r²SCAN with HSE06 band edges run on ordered Hf0.5Zr0.5O2 [Cmmm, #65], point defect Se_O, 4j site coordinated to 2 Hf and 1 Zr atoms, average bond length 2.10 Å (remark: a further charge may be stable) finished: maximum stable charge state, q_max = 6 e, lowest stable charge state q = 0.00 e
rev-vdW-DF2 run on α-cristobalite SiO2(101) with 4.9 single silanols per nm², band of the rock of NH2 bonded to Hf (one mode per cell) at the reacting site after the step O-HfCl3* + NH3 → O-HfCl2(NH2)* + HCl (earlier: HfCl4 binds at O-H and loses Cl as HCl), 1.6 nm² cell (remark: not checked against measurements; the product may have lower forms) finished: infrared band strength per cell for out-of-plane polarisation = 0.2 km/mol
r²SCAN run on BN [F-43m], C on B's site next to interstitial H, charge 0, C3v symmetry finished: C-H bond distance at the defect site = 1.073 Å, net spin magnetic moment = 0 Bohr magnetons
harmonic transition-state theory on RPBE//rev-vdW-DF2 run on reaction RuCp(CO)2* → Ru(CO)2* + (Cp)* on Ru(10-15) (remark: an adsorbate's ring lies on the surface, and has nearly left its metal) finished: log10(k_f/s⁻¹) at 200 °C = 8.0, log10(k_f/s⁻¹) at 300 °C = 8.8, log10(k_f/s⁻¹) at 400 °C = 9.4
binary-encounter-Bethe (BEB) theory on G0W0 levels//ωB97X-D3(BJ) run on gaseous WF3Cl3, name: trichlorotrifluorotungsten (remark: not checked against measurements) finished: total electron impact ionisation cross-section at 100 eV = 16.9 Å², total electron impact ionisation cross-section at 200 eV = 14.1 Å², total electron impact ionisation cross-section at 500 eV = 8.62 Å², total electron impact ionisation cross-section at 1000 eV = 5.32 Å²
rev-vdW-DF2 run on bare CoSi2(111), ending in a Si-Co-Si trilayer, ordered monolayer of the carboxylic acid C7H6O2 (R-COOH → RCOO* + ½ H2, R = phenyl), packing density 4.1 molecules/nm², 2 per supercell (remark: not checked against measurements) finished: grafting energy per molecule from the vapour onto the ungrafted surface (favourable when negative) = -1.68 eV, energy change per unit area on reaction of the gas with the uncoated surface (negative if energy is released) = -6.9 eV/nm², Φ_bare = 5.32 eV
r²SCAN on HSE06 geometries run on gallium(III) nitride, (P_N + F_N) complex, charge +1, spin 1/2, about C1 symmetry, nucleus: F with 3 Ga at 1.99 to 2.29 Å, part of the defect, 2.53 Å from the atom with the most spin (remark: this charge is never the stable one; in a test radical the isotropic part was over 25% off the all-electron value) finished: ¹⁹F isotropic hyperfine interaction A_iso = 1044 MHz, anisotropic ¹⁹F hyperfine constant b (A∥ = a + 2b) = 104 MHz
LAK on r²SCAN geometries run on monoclinic Ga2O3 (β phase, C2/m) with a substitutional Nb density of 6.3×10²⁰/cm³ (1.67% of the Ga lattice sites), uncharged dopants in a regular array, each next to 6 oxygen atoms, r2SCAN lattice as before doping, mirror-only site symmetry, SOC ignored (remark: not checked against measurements; dopant states pin the Fermi level, so the carrier count is an estimate) finished: Nb share of the CB edge = 1.0 %, CBM spin splitting (minority − majority) = -0.001 eV